Simulation summary

| compound | system | theory | remark | result |
|---|---|---|---|---|
| HCl(ads) on NiSi<sub>2</sub>(111) with Si termination | - | rev-vdW-DF2 | this method missed its lab check | adsorption energy E<sub>ads</sub> (negative = bound) -0.20 eV |
| SiH3Br adsorbed on Si-terminated C54-TiSi2(111) | - | optB88-vdW//rev-vdW-DF2 | the same calculation in rev-vdW-DF2 missed its lab check; a pose with a barely broken bond is lower; some starts fell apart, so it may be short-lived | adsorption energy E<sub>ads</sub> (negative = bound) -0.39 eV; formation energy E<sub>f</sub> with respect to gaseous SiH<sub>4</sub>, HBr and H<sub>2</sub> -1.15 eV |
| C<sub>2</sub>H<sub>6</sub> adsorbed on H-terminated 4H-SiC(0001), with one H on each top Si atom | molecular adsorption, coverage 1.02 nm⁻² | ωB97M-V//r2SCAN+rVV10 | not checked against measurements | adsorption energy (negative if bound) -0.19 eV |
| SiCl(CH<sub>3</sub>)<sub>3</sub> on the (110) surface of tungsten | - | rev-vdW-DF2 | this method missed its lab check | adsorption energy E<sub>ads</sub> (negative = bound) -0.67 eV; formation energy (gas-phase reference states: CH<sub>4</sub>, SiH<sub>4</sub>, HCl, H<sub>2</sub>) -1.01 eV |
| benzotriazole adsorbed on α-quartz SiO2(0001) with 9.7 geminal silanols per nm² | molecular adsorption, coverage 0.70 nm⁻² | ωB97M-V//r2SCAN+rVV10 | the same calculation in r2SCAN+rVV10 missed its lab check | adsorption energy (negative if bound) -0.81 eV |
| SiCl<sub>4</sub> on hydroxylated anatase TiO<sub>2</sub>(001) with 4.7 terminal OH per nm² | molecular adsorption, coverage 0.78 nm⁻² | RPA@PBEsol//r2SCAN+rVV10 | not checked against measurements; the real surface's reconstruction is left out | adsorption energy (negative if bound) -0.54 eV |
| SiMe3(NMe2) adsorbed on Si(100)-(2×1), with one NH2 and one H on each dimer, and every NH2 on the same side of the row | molecular adsorption, coverage 0.85 nm⁻² | RPBE-D3//r2SCAN+rVV10 | not checked against measurements | adsorption energy (negative if bound) -0.52 eV |
| W(CO)6 adsorbed on fluorinated monoclinic HfO2(-111), with 18.3 F per nm² | coverage 0.76 per nm², intact | HSE06-D3//r2SCAN+rVV10 | not checked against measurements; the surface is metastable, as it has a lower form; a bond of the surface opens | adsorption energy (negative if bound) -0.83 eV |
| MoO<sub>2</sub>Cl<sub>2</sub> on (2×1) Si<sub>0.5</sub>Ge<sub>0.5</sub>(100) with the dimer dangling bonds saturated by hydrogen, one H per dimer atom | molecular adsorption, coverage 0.82 nm⁻² | ωB97M-V//r2SCAN+rVV10 | not checked against measurements; one random arrangement of the alloy; at best metastable, as a reacted form is lower in r2SCAN+rVV10 | adsorption energy (negative if bound) -0.52 eV |
| atomic Cl adsorbed on Mo(110) precovered with 23.2 B per nm² | 1.12 nm² cell | rev-vdW-DF2 | this method missed its lab check on clean surfaces | adsorption energy E<sub>ads</sub> (negative = bound) -3.32 eV; shift in adsorption energy vs. the clean surface (positive if weaker) 1.10 eV |
| CO on a hydroxylated hexagonal La<sub>2</sub>O<sub>3</sub>(0001) slab with 10.0 surface OH per nm² | molecular adsorption, coverage 0.83 nm⁻² | r2SCAN+rVV10 | not checked against measurements; one of several forms of this termination; the surface is metastable, as it has a lower form | adsorption energy (negative if bound) -0.32 eV |
| GaCl<sub>3</sub> adsorbed on TiN(111) with a full monolayer of NH at the next N lattice sites | molecular adsorption, coverage 1.08 nm⁻² | rev-vdW-DF2 | not checked against measurements; an idealized termination; counts from the monomer, though the vapour can be largely dimers | adsorption energy (negative if bound) -1.56 eV |
| N<sub>2</sub> adsorbed on the clean Ir(111) surface | molecular adsorption, coverage 0.98 nm⁻² | RPBE | the same calculation in r2SCAN+rVV10 missed its lab check | adsorption energy (negative if bound) -0.14 eV |
| VO(OiPr)3 adsorbed on hydroxylated α-Al2O3(0001), with 15.3 bridging OH per nm² | coverage 0.73 per nm², intact | rev-vdW-DF2//r2SCAN+rVV10 | not checked against measurements | adsorption energy (negative if bound) -1.36 eV |
| AlMe3 adsorbed on AlN(10-10), with one NH2 on each top Al and one H on each top N | molecular adsorption, coverage 1.08 nm⁻² | ωB97M-V//r2SCAN+rVV10 | not checked against measurements; counts from the monomer, though the vapour can be largely dimers | adsorption energy (negative if bound) -1.46 eV |
| trifluoroacetylacetone (enol) adsorbed on Ru(0001), with a quarter layer of O in hcp hollows (2×2) | coverage 0.99 per nm², intact | rev-vdW-DF2 | not checked against measurements | adsorption energy (negative if bound) -1.13 eV |
| 2,2,6,6-tetramethyl-3,5-heptanedione (enol) adsorbed on bare Co(0001) | molecular adsorption, coverage 0.68 nm⁻² | vdW-DF2 | the same calculation in r2SCAN+rVV10 missed its lab check | adsorption energy (negative if bound) -0.11 eV |
| Hf(OMe)4 adsorbed on β-Si3N4(0001) with 6.0 F and 6.0 NH per nm² | molecular adsorption, coverage 0.67 nm⁻² | RPBE-D3//r2SCAN+rVV10 | not checked against measurements; counts from the monomer, though the vapour can be largely dimers; at best metastable, as a reacted form is lower in r2SCAN+rVV10 | adsorption energy (negative if bound) -0.70 eV |
| BCl<sub>3</sub> adsorbed on the clean Cu(111) surface | molecular adsorption, coverage 1.14 nm⁻² | r2SCAN+rVV10 | this method missed its lab check | adsorption energy (negative if bound) -0.73 eV |
| HN(CH<sub>3</sub>)<sub>2</sub>* on the Si-terminated RhSi(011) surface (MnP structure type, axes b < a < c) | - | optB88-vdW//rev-vdW-DF2 | the same calculation in rev-vdW-DF2 missed its lab check | adsorption energy E<sub>ads</sub> (negative = bound) -1.62 eV; formation energy E<sub>f</sub> with respect to gaseous CH<sub>4</sub>, NH<sub>3</sub> and H<sub>2</sub> 0.26 eV |
| AlMe2Cl adsorbed on GaN(0001), with three F for every four top Ga atoms | molecular adsorption, coverage 0.95 nm⁻² | rev-vdW-DF2//r2SCAN+rVV10 | not checked against measurements; the slab has an unscreened polarization field; counts from the monomer, though the vapour can be largely dimers; at best metastable, as a reacted form is lower in r2SCAN+rVV10; a bond of the surface opens | adsorption energy (negative if bound) -2.76 eV |
| Al/Ir-terminated IrAl(110) with adsorbed C<sub>2</sub>H<sub>2</sub> | - | rev-vdW-DF2 | this method missed its lab check | adsorption energy E<sub>ads</sub> (negative = bound) -2.75 eV; formation energy referenced to gas-phase CH<sub>4</sub> and H<sub>2</sub> 1.75 eV |